Calculated properties

Ba2SnZrO6 (P4/mmm, No. 123)
functional: AM05
bulk modulus: 146 GPa